DFT results

We ran PBE-D3(BJ) on AlPO4 (zeolite framework type AFI, T = 370 K, P = 5 bar) and found that its energy ΔE above the quartz-type phase is 9.24 kJ/mol per T.
When SiO2 with the STF topology at 308 K and 2 bar is calculated with PBE-D3(BJ), the energy ΔE above the quartz-type phase is 10.8 kJ/mol per T.